Simulation summary

According to r2SCAN+rVV10, the (310) facet of BiSn5La8 (space group I-4) has a γ_surf of 1.04 J/m².
At the r2SCAN meta-GGA level, γ-NiZrH3 shows a G of 74 GPa and a modulus of elasticity of 192 GPa.
According to r2SCAN meta-GGA, CdLu2O4 (space group Fd-3m) has an E_form of -3.06 eV/atom.
According to r2SCAN+rVV10, CdAg2S2 (space group P21/c) has a volume of 20.2 Å3/atom.